First-principles data

| crystal | symmetry | method | remark | result |
|---|---|---|---|---|
| CeIr₄B₄ (cerium iridium boride) | P4₂/n, No. 86 | DFT (PBE) | - | atomic volume 13.1 A^3/atom |
| In₃GaS₄ (indium gallium sulfide) | Cm, No. 8 | r2SCAN meta-GGA | the crystal is unstable | decomposition energy for release of solid S 1.38 eV per S atom |
| EuMg₂H₆ (europium magnesium hydride) | P4/mmm, No. 123 | r2SCAN meta-GGA | - | formation enthalpy -0.42 eV atom⁻¹ |
| LiLaS₂ (lithium lanthanum sulfide) | Cmmm, No. 65 | HSE06 hybrid DFT | - | computed direct band gap 1.78 eV; D_calc 3.65 g/cc |
| lithium magnesium borate (LiMgBO₃) | P6̄, No. 174 | r2SCAN meta-GGA | - | D_calc 2.64 g/cc; cohesive energy 5.71 eV atom⁻¹ |
| Ti-Cu-Sn compound Ti₂Cu₄Sn₃ | P3m1, No. 156 | r2SCAN meta-GGA | - | modulus of rigidity (G) 32 GPa; elastic modulus (E) 88 GPa |
| Li₃Ni₂RuO₆ (lithium nickel ruthenium oxide) | C2/m, No. 12 | r2SCAN meta-GGA | the magnetic order is undecided | largest atomic magnetic moment 1.54 μ_B; spontaneous magnetization 0.00 T; energy change from FM to the most stable non-FM ordering -40 meV per magnetic atom |
| Hg₄SeF₆ | Fd3̄m, No. 227 | r2SCAN meta-GGA | - | formation enthalpy -1.38 eV atom⁻¹ |